formula  symmetry  system  theory  E<sub>vac</sub> − E<sub>F</sub> [eV]
Sc<sub>2</sub>TiN<sub>3</sub>  C2/m  (131) facet  r2SCAN meta-GGA  2.40
Pr2Sm3Sn4  P21/c  (100) surface  r2SCAN meta-GGA  4.42
Ti4Cr2Ge5  Ibam  (100) surface  r2SCAN meta-GGA  4.44
half-Heusler MgPtSb  F-43m  (100) facet  r2SCAN meta-GGA  4.49
AlB2-type MgB2  P6/mmm  (11-22) surface  r2SCAN meta-GGA  3.82
FeCoSi  Pnma  (012) facet  r2SCAN meta-GGA  4.77
SmRhSn  P-62m  (10-10) facet  r2SCAN meta-GGA  3.28
Y<sub>3</sub>Cu<sub>2</sub>  Cmmm  (111) facet  r2SCAN meta-GGA  3.34
Sc<sub>6</sub>MgNi<sub>2</sub>  Immm  (110) facet, spin-restricted  r2SCAN meta-GGA  3.40
Li<sub>4</sub>PdAl<sub>3</sub>  P-4m2  (112) facet  r2SCAN meta-GGA  3.97
Ti2Cr3Pt3  Pmmm  (111) surface  r2SCAN meta-GGA  4.23
Zr<sub>3</sub>AlO  Cmcm  (130) facet  r2SCAN meta-GGA  3.78